Computed values

When a Cl atom (in Cl3Mo; bonded to Mo, and to Cu of the surface; one of 2 alike) of the adsorbed product of the step MoCl4* → MoCl3* + Cl* (earlier: MoCl5 dissociates at its bond to Cl) on clean Cu(111) surface (adsorbate coverage of 1.14 per nm²) is calculated with PBEsol ΔSCF on r2SCAN+rVV10 geometries (remark: its lab check passed, but had no case like this; the product may have lower forms), the Cl 2p3/2 BE (vs. EF, one-point calibration to experiment) is 198.53 eV.
We ran r2SCAN ΔSCF on r2SCAN+rVV10 geometries on a Cl atom (bonded to Ta; one of 5 alike) of intact adsorbed TaCl5 on dimerized Si(100) (2×1) fully covered by NH2/H pairs, one per dimer, with the NH2 groups in line along one side of the row (adsorbate coverage of 0.85 per nm²) (remark: its lab check passed, but had no case like this; less sure, as electrons probably drifted into a level that the hole pulls down) and found that its BE(Cl 2p3/2) relative to E_vac of the surface prior to adsorption (single-line experimental calibration) is 203.40 eV.